Computed values

- Sc3Hf6Os3PtSi [No. 194]: r²SCAN density 12.34 g/cm³, cohesive energy 6.69 eV/atom, states at Fermi level 0.495 per eV per atom
- Cu2ZnGeTe4 [I-4]: HSE06 theoretical least direct gap 0.76 eV
- BaSrHf2Te6 [No. 26]: r²SCAN+rVV10 formation energy -1.39 eV/atom
- LaYCI2 [No. 160]: BEEF-vdW volume 31.0 Å³/atom
- LiPd4P2 [No. 65]: r²SCAN+rVV10 formation energy -0.56 eV/atom
- KAgSe [Cmcm]: PBE formation energy -0.70 eV/atom
- LiPt2Cu [No. 194]: r²SCAN theoretical band gap 0.00 eV
- CuCl [No. 58]: r²SCAN+rVV10 formation energy -0.57 eV/atom; vs experimental value: CuCl (F-43m): formation enthalpy = -137 kJ/mol, or -0.71 eV/atom (298 K)
- K2AgF6 [No. 139]: PET-OMat, harmonic (on a structure that the potential relaxed and DFT didn't) lowest optical phonon at Γ (negative if imaginary) by a learned potential -34 cm⁻¹, highest phonon at Γ without the LO shift by a learned potential 563 cm⁻¹, lowest phonon among the waves that double the cell (negative if imaginary) by a learned potential -33 cm⁻¹, most imaginary phonon (negative, or 0 if there is none) by a learned potential -34 cm⁻¹, top of the phonon spectrum by a learned potential 576 cm⁻¹
- Ba3MnRu2O9 [No. 164]: r²SCAN+U volume 13.4 Å³/atom
- CoZrBr6 [No. 4]: r²SCAN+U formation energy -1.25 eV/atom
- Eu2PO3N [No. 12]: r²SCAN+rVV10 formation energy -2.62 eV/atom